According to DFT (PBEsol), GaIn3As2PSb in Pm has a bulk modulus B of 55 GPa.